HISS predicts that SrZnGa [Imm2] has a calculated E_gap of 0.00 eV.
HSE06 gives the (110) surface of CuGaGe [F-43m] (8.2 Å film) a calculated E_gap of 0.00 eV.
r2SCAN predicts that a (1 1 0)-oriented B2 AgCd surface (d_slab = 7.0 Å) has a calculated E_gap of 0.00 eV. Experimentally, bulk AgCd (Pm-3m) has a band gap of 0 eV (metallic, no gap).
HSE12s gives a (10-10)-oriented Ti6In2N surface [No. 164] (d_slab = 15.3 Å) a calculated E_gap of 0.00 eV.
HSE06 gives a (0 0 1)-oriented Ca2FeN2 surface [No. 12] (d_slab = 16.9 Å) (remark: not the ground state; doubtful) a calculated E_gap of 0.94 eV.
rev-vdW-DF2 predicts that a (10-10)-oriented PdPtSb2 surface [No. 164] (d_slab = 14.3 Å) has a calculated E_gap of 0.00 eV.
PBEsol gives Cu2ScAlSe4 [Fmm2] a calculated E_gap of 1.16 eV.
HSE06 predicts that a (0 0 1)-oriented RhNbO4 surface [No. 13] (d_slab = 10.2 Å) has a calculated E_gap of 1.91 eV.